Task: estimate the DFT (PBEsol) result for a (0 1 0)-oriented surface of alumotantite (aluminum orthotantalate) (5.6 Å thick layer).
Answer: electron affinity 3.07 eV

Q: What does r2SCAN meta-GGA give for a SnGe2Se2Te(11-20) slab (P3m1, trigonal) (6.2 Å thick layer)?
A: The electron affinity is 4.23 eV.

Task: estimate the rVV10 result for a sheet of Pb5SnO6 (Pm, monoclinic) (1L) (remark: doubtful).
Answer: electron affinity 2.16 eV

Q: What does HSEsol give for a NaBeAs(11-20) slab (P6_3/mmc, hexagonal) (3.8 Å thick layer)?
A: The electron affinity is 2.42 eV.

Q: What does DFT (PBEsol) give for an ordered AlP0.6As0.4(11-20) slab (R3m, rhombohedral) (5.9 Å thick layer)?
A: The electron affinity is 5.21 eV.

Q: What does DFT (PBE) give for the (100) surface of NaBiSSe (Pmn21) (8.4 Å film)?
A: The electron affinity is 3.89 eV.

Task: estimate the HSE06@PBE result for a sheet of beta-gallium monotelluride (number of layers: 2).
Answer: electron affinity 3.85 eV

Task: estimate the revPBE+D3(BJ) result for an ordered Mg0.5Zn0.5Se(10-10) slab (R-3m, rhombohedral) (5.5 Å thick layer).
Answer: electron affinity 3.85 eV